Pa2Rb2Te6U (C2/m)
functional: HSE06
calculated energy band gap: 0.00 eV

Ca2O6Os (P42/mnm)
functional: HSE06
calculated energy band gap: 2.02 eV

Pd3Rh3V2 (Pmmm)
functional: r2SCAN
calculated energy band gap: 0.00 eV

Br2Cu2O6Sr2Te (P21/c)
functional: HSE06
calculated energy band gap: 3.82 eV